Computed values

Within DFT-HSE06, Ru2PtGa4 (space group I4/mmm) is found to have a bulk modulus K of 183 GPa.
TiSi2S6 (space group P-31m) was studied in MACE-MPA-0 (machine-learned potential), where its C44 equals 40.76 GPa, its ν (Hill average) equals 0.305, its polycrystalline longitudinal sound velocity equals 6.661 km s⁻¹, its transverse elastic wave velocity in the polycrystal equals 3.530 km s⁻¹ and its θD from elastic constants equals 451.9 K.
intermetallic Zr2VCr (space group R-3m) was studied in MACE-MPA-0 (machine-learned potential), where its bulk modulus K equals 91 GPa.
Within DFT-r2SCAN, BaCaMo4O8 (space group Amm2) (+3.6% uniaxial strain along [001]) (remark: without LO-TO splitting) is found to have a highest Γ-point phonon frequency of 606 cm⁻¹.
Co4Ga3Ge (cobalt gallium germanide) (space group P4/mmm) (+1% uniaxial strain along [110]) was studied in DFT-r2SCAN (remark: without LO-TO splitting), where its highest Γ-point phonon frequency equals 250 cm⁻¹.
Within MGGAC, MgYInSiO6 (space group R3) is found to have a calculated Eg of 3.68 eV.
Measurements on unstrained CaMgPO4F (isokite, C2/c) find a refractive index of 1.594 (at 589 nm, monoclinic). Within r²SCAN+D4, isokite (CaMgPO4F) (+1.12% shear strain between [100] and [010]) is found to have a mean electronic dielectric constant ε∞ of 2.623 and a polarization-averaged long-wavelength refractive index of 1.619.
Cu3Nb2O8 (copper niobium oxide) (space group P-1) was studied in DFT-PBEsol (remark: not the ground state), where its E_form equals -1.67 eV per atom.
Cr6S (chromium sulfide) (space group P-31m) was studied in PET-MAD-S 1.6 (machine-learned potential), where its C44 equals 70.58 GPa, its ν (Hill average) equals 0.439, its polycrystalline longitudinal sound velocity equals 5.995 km s⁻¹, its transverse elastic wave velocity in the polycrystal equals 1.984 km s⁻¹ and its θD from elastic constants equals 292.4 K.
Within MACE-MPA-0 (machine-learned potential), NaBiTi2O6 (sodium bismuth titanium oxide) (space group Imm2) is found to have a mean atomic volume of 11.8 Å^3/atom.
Within DFT-PBEsol, InAsS4 (space group I-4) is found to have an electron band mass of 0.76 m_0.
Within LDA+SOC, LiLaS2 (space group R3m) is found to have a calculated Eg of 2.16 eV.